Calculated properties

Ca2MgSO6 in Fm-3m was studied in SevenNet-0 (machine-learned potential), where its atomic volume equals 10.4 Å3/atom.

Within HSE06@PBE, C6NH6Br3 in P2_1/m, No. 11 (-1% biaxial strain in the (001) plane) is found to have a computed Eg^dir of 4.471 eV.

Within PET-OMAD-S (machine-learned potential), CdPb4S5 in I4/mmm, No. 139 (+1% uniaxial strain along [100]) is found to have a strain energy per atom of 0.373 meV/atom and a uniaxial normal stress (compression negative) of 0.486 GPa.

Within LDA, a sheet of Sn2SeTe is found to have a CBM effective mass of 0.08 m_e.